Simulation summary

With r²SCAN+U, we obtain for orthorhombic CsFeO2 a net magnetic moment per magnetic atom with unconstrained spin directions of 0.00 Bohr magnetons.

With r²SCAN+U, we obtain for Cu5FeAlRh5O13 in P3m1 a net magnetic moment per magnetic atom with unconstrained spin directions of 0.00 Bohr magnetons.

Calculations on TiV3O8 in P1 with r²SCAN+U yield a net magnetic moment per magnetic atom with unconstrained spin directions of 1.00 Bohr magnetons.

With r²SCAN+U, we obtain for Y2CuO4 in Cmce, orthorhombic a net magnetic moment per magnetic atom with unconstrained spin directions of 0.00 Bohr magnetons.

With r²SCAN+U, we obtain for Cs3Fe3Os4O16 in P-43m, cubic a net magnetic moment per magnetic atom with unconstrained spin directions of 0.43 Bohr magnetons.

Calculations on ZrMoO4 in I41/amd, tetragonal with r²SCAN+U yield a net magnetic moment per magnetic atom with unconstrained spin directions of 2.00 Bohr magnetons.

With r²SCAN+U, we obtain for FeRhO3 in Pna21, orthorhombic a net magnetic moment per magnetic atom with unconstrained spin directions of 0.00 Bohr magnetons.

With r2SCAN, we obtain for MnInGaAlO6 in P1 a net magnetic moment per magnetic atom with unconstrained spin directions of 0.00 Bohr magnetons.

With r²SCAN+U, we obtain for infinite-layer CaCuO2 a net magnetic moment per magnetic atom with unconstrained spin directions of 0.00 Bohr magnetons.

Calculations on Mn2MoO6 in Cm, monoclinic with r²SCAN+U yield a net magnetic moment per magnetic atom with unconstrained spin directions of 4.00 Bohr magnetons.

With r2SCAN, we obtain for KBiIrO6 in P312, trigonal a net magnetic moment per magnetic atom with unconstrained spin directions of 0.00 Bohr magnetons.

Calculations on KFePdF6 in I4/mmm, tetragonal with r²SCAN+U yield a net magnetic moment per magnetic atom with unconstrained spin directions of 0.00 Bohr magnetons.